DFT results

* MnP-type platinum silicide(0 1 0) surface, film thickness 7.2 Å: DFT (LDA) density of states within about 0.2 eV of the Fermi level 0.376 states/eV per atom
* Ru in Fm-3m: DFT (PBEsol) density of states within about 0.2 eV of the Fermi level 1.043 states/eV per atom, mean Fermi velocity 6.963 10⁵ m/s
* rhombohedral CdLiO2 in R-3m, No. 166: DFT (PBEsol) density of states within about 0.2 eV of the Fermi level 1.100 states/eV per atom, mean Fermi velocity 1.984 10⁵ m/s
* Ta2VC3 in I4/mmm: WC density of states within about 0.2 eV of the Fermi level 0.395 states/eV per atom
* tetragonal Ag2Sc in I4/mmm, No. 139: DFT (LDA) density of states within about 0.2 eV of the Fermi level 0.421 states/eV per atom, mean Fermi velocity 5.008 10⁵ m/s
* TiIrO4 in I-4m2: vdW-DF2 density of states within about 0.2 eV of the Fermi level 0.630 states/eV per atom
* tetragonal GaInSe2(1 1 0) surface in P4/mmm, No. 123, film thickness 8.5 Å: PBEsol+D3(BJ) density of states within about 0.2 eV of the Fermi level 0.422 states/eV per atom
* PdNiSi2 in P21/m, (001) surface, 5.9 Å film: DFT (r2SCAN) density of states within about 0.2 eV of the Fermi level 0.500 states/eV per atom
* tetragonal PtCoSi4 in P4/mmm, No. 123: DFT (PBE) density of states within about 0.2 eV of the Fermi level 0.214 states/eV per atom
* CrMnAs2, (010) film, about 12 Å thick (on the ordered crystal's own axes), with V for the outermost Cr: DFT (PBEsol) density of states within about 0.2 eV of the Fermi level 0.879 states/eV per atom, spin polarisation near the Fermi level 17.60 %
* tetragonal CuLaSb2 in P4/nmm, No. 129: DFT (PBEsol) density of states within about 0.2 eV of the Fermi level 0.306 states/eV per atom
* trigonal In2NP in P3m1, No. 156: DFT (PBE) density of states within about 0.2 eV of the Fermi level 0.120 states/eV per atom